Simulation summary

Q: What does r²SCAN give for hexagonal Nb2O6Sr [P6_3/mcm]?
A: The net spin moment is 0.0 μB/atom.